{"compound": "tetragonal barium titanium oxide", "system": "lithium incorporated on the barium sublattice", "method": "r2SCAN with HSE06 band edges", "remark": "the perfect host is probably unstable at 0 K; this method missed its lab check", "upper limit of the stable charge-state range [e]": 1, "lowest stable charge state q [e]": -1}
{"compound": "hafnium zirconate (HfZrO4)", "space_group": "Cmmm, no. 65", "system": "chromium incorporated on the zirconium sublattice", "method": "HSE06", "remark": "a charge may not be stable; this method missed its lab check", "upper limit of the stable charge-state range [e]": 2}
{"compound": "wurtzite beryllia", "space_group": "P63mc, no. 186", "system": "cadmium incorporated on the beryllium sublattice", "method": "r2SCAN with HSE06 band edges", "remark": "a further charge may be stable", "upper limit of the stable charge-state range [e]": 1, "lowest stable charge state q [e]": -2}
{"compound": "silicon carbodiimide nitride (Si2CN4)", "space_group": "Aea2, no. 41", "system": "bromine incorporated on the nitrogen sublattice, on the 8b site with 1 C neighbours at a mean 1.21 Å", "method": "HSE06", "remark": "a further charge may be stable", "upper limit of the stable charge-state range [e]": 2, "lowest stable charge state q [e]": 0.00}
{"compound": "zinc-blende AlP", "space_group": "F-43m", "system": "interstitial K", "method": "r2SCAN with HSE06 band edges", "remark": "a lower state may be missing", "upper limit of the stable charge-state range [e]": 1, "lowest stable charge state q [e]": 0.00}
{"compound": "monoclinic As2Se3", "space_group": "P21/c", "system": "Ca on As's site, on the 4e site with 3 Se neighbours at a mean 2.42 Å", "method": "DD-RSH-CAM", "remark": "a charge may not be stable; this method missed its lab check", "upper limit of the stable charge-state range [e]": 3}
{"compound": "aluminium antimonide (AlSb)", "space_group": "F-43m, no. 216", "system": "silver incorporated on the aluminum sublattice", "method": "r2SCAN+rVV10 with HSE06 band edges", "upper limit of the stable charge-state range [e]": 0.00, "lowest stable charge state q [e]": -2}
{"compound": "InAlP2", "space_group": "P-4m2, no. 115", "system": "bismuth incorporated on the phosphorus sublattice", "method": "HSE06", "upper limit of the stable charge-state range [e]": 1, "lowest stable charge state q [e]": 0.00}
{"compound": "Al2SbAs", "space_group": "P-4m2", "system": "C on Al's site, an ordered alloy", "method": "DD-RSH-CAM", "remark": "this method missed its lab check", "upper limit of the stable charge-state range [e]": 1, "lowest stable charge state q [e]": -1}
{"compound": "Bi3SbTe6", "space_group": "R-3m, no. 166", "system": "hydrogen interstitial defect, an ordered alloy", "method": "DD-RSH-CAM", "remark": "a lower state may be missing; this method missed its lab check", "upper limit of the stable charge-state range [e]": 1, "lowest stable charge state q [e]": -1}
{"compound": "cubic scandium(III) oxide", "system": "sodium incorporated on the scandium sublattice, on the 8a site with 6 O neighbours at a mean 2.12 Å", "method": "HSE06", "remark": "a further charge may be stable", "upper limit of the stable charge-state range [e]": 2, "lowest stable charge state q [e]": -2}
{"compound": "BiSbTe3", "space_group": "P2/m", "system": "Ba on Sb's site, an ordered alloy", "method": "HSE06", "remark": "this method missed its lab check", "upper limit of the stable charge-state range [e]": 0.00, "lowest stable charge state q [e]": -1}
{"compound": "zinc-blende InSb", "space_group": "F-43m", "system": "interstitial Au", "method": "r2SCAN+rVV10 with HSE06 band edges", "remark": "a lower state may be missing; this method missed its lab check", "upper limit of the stable charge-state range [e]": 1, "lowest stable charge state q [e]": 0.00}
{"compound": "Aurivillius-phase SBT", "space_group": "Cmc21, no. 36", "system": "indium incorporated on the bismuth sublattice", "method": "DD-RSH-CAM", "remark": "a further charge may be stable", "upper limit of the stable charge-state range [e]": 0.00}
{"compound": "tritantalum pentanitride (Ta3N5)", "space_group": "Cmcm, no. 63", "system": "potassium incorporated on the tantalum sublattice, on the 8f site with 6 N neighbours at a mean 2.09 Å", "method": "r2SCAN with HSE06 band edges", "remark": "a charge may not be stable", "upper limit of the stable charge-state range [e]": 4}
{"compound": "ZnTe", "space_group": "F-43m", "system": "Sc on Zn's site", "method": "DD-RSH-CAM", "remark": "this method missed its lab check", "upper limit of the stable charge-state range [e]": 1, "lowest stable charge state q [e]": -1}
{"compound": "YAl3N4", "space_group": "Cm, no. 8", "system": "cerium incorporated on the yttrium sublattice, an ordered alloy", "method": "r2SCAN with HSE06 band edges", "remark": "not checked against measurements", "upper limit of the stable charge-state range [e]": 1, "lowest stable charge state q [e]": 0.00}
{"compound": "GaAl3P4", "space_group": "P-43m, no. 215", "system": "iridium incorporated on the aluminum sublattice, an ordered alloy", "method": "HSE06", "upper limit of the stable charge-state range [e]": 2}
{"compound": "ScAl7N8", "space_group": "Cm, no. 8", "system": "gold interstitial defect, an ordered alloy", "method": "HSE06", "remark": "a lower state may be missing; a charge may not be stable; the carriers may be the host's own; this method missed its lab check", "upper limit of the stable charge-state range [e]": 3}
{"compound": "cubic La2O3", "space_group": "Ia-3", "system": "interstitial W", "method": "r2SCAN with HSE06 band edges", "remark": "a lower state may be missing; a further charge may be stable", "upper limit of the stable charge-state range [e]": 6, "lowest stable charge state q [e]": 0.00}
{"compound": "InAl3As4", "space_group": "P-43m, no. 215", "system": "calcium incorporated on the indium sublattice, an ordered alloy", "method": "r2SCAN with HSE06 band edges", "remark": "a further charge may be stable; this method missed its lab check", "upper limit of the stable charge-state range [e]": 0.00, "lowest stable charge state q [e]": -1}
{"compound": "α-GeTe", "space_group": "R3m", "system": "W on Ge's site", "method": "HSE06", "remark": "a further charge may be stable; this method missed its lab check", "upper limit of the stable charge-state range [e]": 1, "lowest stable charge state q [e]": 0.00}
{"compound": "Mg3CdTe4", "space_group": "P-43m, no. 215", "system": "aluminum incorporated on the cadmium sublattice, an ordered alloy", "method": "DD-RSH-CAM", "remark": "this method missed its lab check", "upper limit of the stable charge-state range [e]": 1, "lowest stable charge state q [e]": -1}
{"compound": "lead zirconate titanate 50/50 (Pb2ZrTiO6)", "space_group": "R3m, no. 160", "system": "chromium interstitial defect", "method": "DD-RSH-CAM", "remark": "a lower state may be missing; a further charge may be stable; a charge may not be stable; this method missed its lab check", "upper limit of the stable charge-state range [e]": 6}